Computed values

Zr4Ti3N7 (P-1), neutral N vacancy (next to 6 Zr), 28-atom cell
functional: r²SCAN
mean outward shift of the defect site's first shell of neighbours: 0.031 Å
largest shift of a host atom: 0.035 Å

RhPdGa (I4mm), (110) surface, 12.3 Å film
functional: r²SCAN
work function: 4.94 eV

ordered In0.6Ga0.4As0.8Sb0.2 (Cm), neutral F in an interstitial position, supercell of 30 atoms
functional: r²SCAN
largest shift of a host atom: 0.080 Å

TiVO3 (R32)
functional: r²SCAN
remark: not the ground state
density of states within about 0.4 eV of the Fermi level: 0.259 states/eV per atom
spin polarisation near the Fermi level: -29.29 %
largest spin moment on one atom: 1.802 μB

HfZr2O (Pnna), neutral Zr self-interstitial, supercell of 32 atoms
functional: HSE06
density of states within about 0.4 eV of the Fermi level: 0.419 states/eV per atom

Bi2S2Te (R-3m), freestanding sheet, N = 2 layers
functional: HSE06+D3
mean distance to the nearest neighbour: 2.830 Å
height between the outermost atoms: 16.86 Å
mean spacing of the layers: 9.873 Å

La2Pt2GaGe5 (Amm2)
functional: SevenNet-l3i5 (machine-learned potential)
volume: 20.7 Å³ per atom

Ba3AlSb2SO8 (P-1), close pair
functional: GGA-PBEsol
density of states within about 0.4 eV of the Fermi level: 0.096 states/eV per atom

Ti6VMoC4 (R3m)
functional: GGA-PBEsol
density of states within about 0.4 eV of the Fermi level: 0.749 states/eV per atom

Rb2GeF6 (P63mc)
functional: LC-ωPBE
calculated widest gap near the Fermi level: 14.54 eV
calculated gap between filled and empty levels: 14.54 eV

KPF6 (R-3), O atom occupying a F lattice site, dopant: O, 4.17%
functional: HSE06
calculated widest gap near the Fermi level: 4.466 eV
calculated gap between filled and empty levels: 3.864 eV
net spin moment of the cell: 1 μB
largest spin moment on one atom: 0.756 μB

Y8FeGa2 (C2/m)
functional: MS0
remark: doubtful: it includes the strain energy of another functional's geometry
formation energy: -0.21 eV per atom

PtCu3 (Fmmm)
functional: HSE06
density of states within about 0.4 eV of the Fermi level: 0.240 states/eV per atom

Hf4Zr2TiN7 (R3m)
functional: SCAN
formation energy: -1.97 eV per atom

SbVS4 (P2/m), freestanding sheet, N = 3 layers
functional: r2SCAN+D3(BJ)
remark: doubtful
density of states within about 0.2 eV of the Fermi level: 0.332 states/eV per atom

GaSc2N3 (Imm2)
functional: r²SCAN
hole mass (harmonic mean over directions): 2.687 m_e